Crystal & Space group & System & Theory & Remark & Result \\
\hline
Pt2Si & I4/mmm & - & r²SCAN & doubtful: differences from other cells or methods may come from unequal k-meshes, smearings or other settings & Voigt–Reuss–Hill shear modulus 69.88 GPa; E$_{VRH}$ 190.2 GPa; c$_{13}$ 187.2 GPa; c$_{33}$ 261.8 GPa \\
TiNi$_{2}$Si$_{2}$ & I4/mmm & - & MACE-MPA-0 (machine-learned potential) & - & Voigt–Reuss–Hill shear modulus 80.40 GPa; E$_{VRH}$ 207.7 GPa; c$_{11}$ 230.8 GPa; c$_{12}$ 122.6 GPa; c$_{13}$ 126.4 GPa; c$_{33}$ 293.0 GPa \\
SrNiCuAu & Pc & superlattice with 2/2 periodicity & PET-OMat-S (machine-learned potential) & - & Voigt–Reuss–Hill shear modulus 22.83 GPa; E$_{VRH}$ 60.46 GPa; ν$_{VRH}$ 0.324; speed of sound (longitudinal, polycrystalline) 3.325 km/s; polycrystalline shear wave velocity 1.696 km/s; Debye temperature from elastic constants 204.2 K \\
NbMoWAl & P4/mmm & 1 + 1 superlattice & PET-MAD-S 1.6 (machine-learned potential) & - & Voigt–Reuss–Hill shear modulus 78.59 GPa; E$_{VRH}$ 208.0 GPa; c$_{11}$ 332.7 GPa; c$_{12}$ 117.9 GPa; c$_{13}$ 145.0 GPa; c$_{33}$ 284.4 GPa \\
Zn$_{2}$C & Fm$\bar{3}$m & - & SevenNet-l3i5 (machine-learned potential) & - & Voigt–Reuss–Hill shear modulus 66.35 GPa; E$_{VRH}$ 171.5 GPa; c$_{11}$ 240.1 GPa; c$_{12}$ 86.70 GPa; c$_{44}$ 60.23 GPa; ν$_{VRH}$ 0.293 \\
SrMg$_{2}$SnGe & I4mm & superlattice with 1/1 periodicity & PET-OMat-S (machine-learned potential) & - & Voigt–Reuss–Hill shear modulus 21.99 GPa; E$_{VRH}$ 55.78 GPa; Γ-point frequency of the computational cell's topmost phonon branch 242.8 1/cm; ν$_{VRH}$ 0.269; speed of sound (longitudinal, polycrystalline) 4.094 km/s; polycrystalline shear wave velocity 2.303 km/s \\
MnCo$_{3}$ & P4/mmm & - & MACE-MPA-0 (machine-learned potential) & - & Voigt–Reuss–Hill shear modulus 47.08 GPa; E$_{VRH}$ 128.3 GPa; c$_{11}$ 164.0 GPa; c$_{12}$ 160.6 GPa; c$_{13}$ 138.9 GPa; c$_{33}$ 199.4 GPa \\
NbPt$_{3}$ & I4/mmm & - & PET-MAD-S 1.6 (machine-learned potential) & - & Voigt–Reuss–Hill shear modulus 108.7 GPa; E$_{VRH}$ 278.1 GPa; c$_{11}$ 312.4 GPa; c$_{12}$ 163.6 GPa; c$_{13}$ 146.2 GPa; c$_{33}$ 351.9 GPa \\